DFT results

Compound & System & Functional & Remark & Result \\
\hline
TiN(100) surface, no adsorbates or surface termination groups & reaction W(NtBu)2(NMe2)2 → W(NtBu)2(NMe2)* + NMe2* (dissociative adsorption), slab model with a 1.16 nm² lateral cell & r²SCAN+rVV10 & crowded by its periodic images & Bader atomic charge Q(Ti) of the reacting atom in the transition-state structure 1.90 e; Bader atomic charge Q(W) of the reacting atom in the transition-state structure 1.88 e; Bader atomic charge Q(N) of the reacting atom in the transition-state structure -1.20 e \\
hydroxylated anatase TiO2(001), with 4.7 terminal OH per nm² & reaction O-Ti(NMe2)3* → O-TiH(NMe2)2* + MeN=CH2 (β-hydride elimination; following O-H* + Ti(NMe2)4 → O-Ti(NMe2)3* + HNMe2; the grafted Ti is bonded to one O of the surface), 1.28 nm² cell & r²SCAN+rVV10 & the saddle may be that of another motion; the starting surface has a lower form & Bader atomic charge Q(Ti) of the reacting atom in the transition-state structure 2.04 e; Bader atomic charge Q(C) of the reacting atom in the transition-state structure 0.75 e; Bader atomic charge Q(N) of the reacting atom in the transition-state structure -1.29 e; Bader atomic charge Q(H) of the reacting atom in the transition-state structure -0.47 e \\
bare tetragonal SrTiO3(001), TiO2-ended & etch step Br2(g) → Br (on 1 O) + Br (on 1 Ti) (Br2 breaking its Br-Br bond), 1.21 nm² cell & r²SCAN+rVV10 & - & q$_{TS}$(Ti) of the reacting atom (Bader) 2.29 e; q$_{TS}$(O) of the reacting atom (Bader) -1.23 e \\
unpassivated Co(0001) surface & reaction TiCl2* → TiCl* + Cl* (further dissociation; following TiCl4 → TiCl3* + Cl* and then TiCl3* → TiCl2* + Cl*; the grafted Ti is bonded to four Co of the surface), slab model with a 0.84 nm² lateral cell & r²SCAN+rVV10 & - & Bader atomic charge Q(Ti) of the reacting atom in the transition-state structure 1.45 e; Bader atomic charge Q(Cl) of the reacting atom in the transition-state structure -0.58 e \\